Compound  Case  Theory  Ionisation energy [eV]
TiCl2  V substituting for Ti in a sheet, 1 in 12  r²SCAN  3.97